Computed values

Ir1 Ru5 W2 (I4/mmm, tetragonal), neutral ruthenium-on-tungsten antisite defect, supercell size: 32 atoms, reference: pure elements by r2SCAN+SOC (remark: doubtful: it includes the strain energy of another functional's geometry) → formation enthalpy 1.07 eV
CuAu3In5Sn3 (Cm) by r²SCAN → mean bond length at the Au site for 8-fold coordination 2.864 Å, mean bond length at the Cu site for 8-fold coordination 2.768 Å
Po1 Te1 Y2 (P4/mmm, tetragonal) by PBEsol → density of states within about 0.4 eV of the Fermi energy 0.578 states/eV per atom, mixing energy relative to YPo and YTe in the Fm$\bar{3}$m structure 10.54 meV per atom
Ag2 In2 Se1 Te3 (C2, monoclinic) by HSE06 → volume 32.6 Å³/atom